Computed values

ordered ZrSnS3.5Se0.5 (Cm)
functional: r2SCAN
formation energy: -1.1 eV per atom

Ga2Al4P3Sb3 (Pmm2)
functional: PET-MAD-S 1.6 (machine-learned potential)
volume: 25 Å³ per atom

HfZr3O8 (C222), on the lattice of HfTi3O8
functional: r2SCAN
electron effective mass: 0.52 electron masses

TiRu2Al5 (Cm)
functional: r2SCAN
mean distance from the Ru site to its 11 nearest neighbours: 2.667 Å